DFT results

the gas-phase ligand exchange Cu(P(CH3)3)Cp + Al(CH3)3 → Cu(P(CH3)3)(CH3) + Al(CH3)2Cp
functional: ωB97X-D3(BJ)
distance between the Cu and C atoms of the reacting bond in the first reactant: 2.22 Å
MBO of the reacting Cu–C bond in reactant 1: 1.34
Hirshfeld stockholder charge of the first reactant's copper atom: 0.28 e
Al–C bond length (reacting bond, second reactant): 1.96 Å
BO_Mayer(Al–C) of the reacting bond in reactant 2: 1.05
q_Hirshfeld(Al) in reactant 2: 0.59 e